DFT results

## triclinic Ge₄Se₃S in P1̄, #2, Pd in an interstitial position, ordered phase of the alloy
DD-RSH-CAM results
remark: a lower state may be missing; a further charge may be stable; this method missed its lab check
lower limit of the stable charge states: 0.00 e

## orthorhombic MgZnO₂ in Pmc2₁, #26, F in an interstitial position, ordered phase of the alloy
r²SCAN with HSE06 band edges results
remark: a lower state may be missing
lower limit of the stable charge states: -1 e

## rhombohedral barium titanate in R3m, #160, Ni substitutional on Ba
HSE results
remark: a charge may not be stable; the carriers may be the host's own; this method missed its lab check
lower limit of the stable charge states: -2 e

## tetragonal MgZnSe₂ in P4̄m2, #115, Pt substitutional on Zn, ordered phase of the alloy
r²SCAN+rVV10 with HSE06 band edges results
lower limit of the stable charge states: -2 e

## cubic Al₈SbAs₇ in F4̄3m, #216, P in an interstitial position, ordered phase of the alloy
HSE results
remark: a lower state may be missing; a further charge may be stable; this method missed its lab check
lower limit of the stable charge states: -1 e

## LiNbO3-type lithium tantalate, Ag in an interstitial position
HSE results
remark: a lower state may be missing; a further charge may be stable; the guest may have taken a host atom's site; this method missed its lab check
lower limit of the stable charge states: 0.00 e

## cubic Ga₃AlP₄ in P4̄3m, #215, Li substitutional on Ga, ordered phase of the alloy
DD-RSH-CAM results
remark: a further charge may be stable
lower limit of the stable charge states: -2 e